Formula  System  Method  Remark  Isotropic hyperfine interaction with the ²⁹Si nucleus [MHz]  Anisotropic HF interaction constant b for ²⁹Si (defined by A∥ = a + 2b) [MHz]
c-silicon  substitutional Mo, charge -1, spin 1/2, about D2d symmetry, nucleus: Si with 4 Si at 2.35 to 2.36 Å, 4.51 Å from the atom with the most spin, mean of 8 alike  PBEsol on HSE06 geometries  the isotropic part lacks core polarization  1.54  -0.23